transition-state theory on HSE06-D3(BJ)//r2SCAN+rVV10 gives the reaction O-H* + MoO2Cl2 → O-MoO2Cl* + HCl at a full inhibitor layer of (3-aminopropyl)triethoxysilane (bound by APTES + H* → SiC7H18NO2* + C2H6O; 1.4 per nm²) on amorphous SiO2 with 4.1 OH per nm² (1.45 nm² cell, gas at 10 Pa) (remark: not checked against measurements; an unconfirmed saddle; one patch of a glass that a learned potential made; the separated products may be too high; the slab has a lower form; with estimated vibrations) a log10 of the net rate per site in s⁻¹, ignoring competing reactions (250 °C) of -2.3, a log10 of the net rate per site in s⁻¹, ignoring competing reactions (400 °C) of -2.1 and a log10 of the net rate per site in s⁻¹, ignoring competing reactions (550 °C) of -1.9.